First-principles data

bare CoSi2(111), ending in a Si-Co-Si trilayer, C atom (bonded to 3 H and C; one of 2 alike) of intact adsorbed AlMe2(OiPr), coverage 0.91 per nm² | PBEsol ΔSCF on r²SCAN+rVV10 geometries (remark: not checked against measurements; at best metastable, as a reacted form is lower) | core-level C 1s binding-energy shift (relative to C bonded to 3 H and C in gaseous AlMe2(OiPr), after adding the adsorbate-free surface's work function): -0.46 eV
the reaction Ta(NH)Br5* → Ta(NH)Br4* + Br* on N-terminated ε-TaN(10-11) | r²SCAN+rVV10//rev-vdW-DF2 (remark: this method puts whole depositions too far uphill) | reaction energy with each species adsorbed separately: -3.06 eV
zinc-blende Si0.5Ge0.5 [F-43m], cadmium dopant on a silicon site (CdSi), an ordered alloy, net spin 1 μB at charge -1 and 0 μB at charge -2 | DD-r²SCAN (remark: such values missed their lab check) | classical (Franck-Condon) emission energy for radiative electron capture at charge -1: 0.42 eV | vertical photoionization energy for electron emission from charge state -2: 0.63 eV | photon energy of vertical emission on hole capture at charge -2, if radiative: 0.47 eV | vertical optical ionization energy, hole to the valence band, initial charge state -1: 0.68 eV
OH-terminated α-cristobalite SiO2(101) bearing 4.9 single Si–OH groups per square nanometer, C atom (in C10H23MoN3; bonded to 2 H and N) of the adsorbed product of the step O-Mo(NtBu)2(NMe2)* + O → O-Mo(NtBu)2(NMeCH2)* + OH (earlier: Mo(NtBu)2(NMe2)2 binds at O-H and loses NMe2 as HNMe2), coverage 0.61 per nm² | r²SCAN+rVV10 (remark: the product may have lower forms) | d_min(C–H): 1.08 angstrom | d_max(C–H): 1.09 angstrom | r(C-N): 1.29 angstrom | height above the topmost non-hydrogen atom of the adsorbate-free surface: 1.4 angstrom
CH4* on W(110) | rev-vdW-DF2 (remark: this method missed its lab check on binding energies) | ΔG_ads (harmonic approximation, 200 °C, 10 Pa): 0.66 eV | ΔG_ads (harmonic approximation, 300 °C, 10 Pa): 0.80 eV | ΔG_ads (harmonic approximation, 400 °C, 10 Pa): 0.95 eV
interstitial O in a non-crystalline In-Ga-Zn mixed oxide (In:Ga:Zn = 2:1:1 by moles of metal), at a site where it rests at charge 0 as a peroxide ion, with O bonded to In at 2.18 Å, Ga at 2.19 Å, In at 2.24 Å, and O bonded to In at 2.11 Å | HSE06 (relaxed in HSE06) (remark: a learned potential made the glass; not checked against measurements, and a related check on crystals missed; one site in one model) | E_CBM - E(0/-): 0.14 eV | E_CBM - E(-/2-): 1.52 eV | E(0/2-) - E_VBM: 1.59 eV | E(0/-) - E_VBM: 2.28 eV | E(-/2-) - E_VBM: 0.90 eV
tetragonal CuAl2 [I4/mcm], He_i diffusion | r²SCAN+rVV10 on rescaled r²SCAN geometries (remark: not checked against measurements) | migration energy for three-dimensional diffusion excluding zero-point energy: 1.16 eV | Em for 3D diffusion (incl. r2SCAN ZPE): 1.14 eV
gas-phase reaction Hf(NMe2)4 + H2S → Hf(NMe2)3(SH) + HNMe2 | CCSD(T)//PBE0-D3(BJ) (remark: not checked against measurements; the reactants first form a complex; the barrier from the reactants' complex may be much higher) | ΔH‡ (298 K), one step, relative to separated reactants: -2.2 kJ mol⁻¹
V_O filled by two H in amorphous In-Zn-O, In:Zn = 5:1 | HSE06 (remark: a learned potential made the glass; not checked against measurements; the RPA puts such levels lower in energy) | site-to-site variation (standard deviation) of the +2/0 defect level: 0.18 eV | standard deviation among sites of the charge-state transition level (+2/0), after any energetically downhill hop in either charge state: 0.18 eV
gas-phase reaction Ge(vinyl)Cl3 → GeHCl3 + C2H2 | PBE0-D3(BJ) | transition-state imaginary wavenumber (magnitude): 910 cm^-1 | length of the C-H bond being cleaved at the first-order saddle point: 1.601 angstrom | length of the Ge-C bond being cleaved at the first-order saddle point: 2.161 angstrom | forming Ge-H bond length in the transition state: 1.624 angstrom
SiHCl2 on Co/Si-terminated CoSi(100) at an initial Co adatom coverage of 20.5 × 10¹⁴ cm⁻², 1.17 nm² cell | rev-vdW-DF2 (remark: an adsorbed state may be short-lived) | d_min(Cl–Co), adsorbate Cl to surface Co: 2.44 angstrom | d_min(Si–Co), adsorbate Si to surface Co: 2.14 angstrom | d_min(H–Co), adsorbate H to surface Co: 1.67 angstrom | largest Cl-Si bond length inside the adsorbate: 2.18 angstrom | Si–H bond length in the adsorbate: 1.65 angstrom
ferroelectric o-phase (Pca21) HfO2 (001) layer between two grounded N-terminated ZrN (111) contacts, 8 cation planes thick, rock-salt ZrN strained to fit the film, abrupt single-domain model, polarization counted from cubic fluorite, planes counted from the interface that the polarization points away from | r²SCAN+rVV10 (remark: not checked against measurements; the electrode is strained by up to 6.9%; an electrode reconstructed) | g(EF) for cation layer 1: 6.9e-05 per eV per cation | g(EF) for cation layer 2: 4e-06 per eV per cation | g(EF) for cation layer 3: 2.6e-07 per eV per cation | g(EF) for cation layer 4: 2.2e-07 per eV per cation | g(EF) for cation layer 5: 2.3e-06 per eV per cation | g(EF) for cation layer 6: 2.8e-05 per eV per cation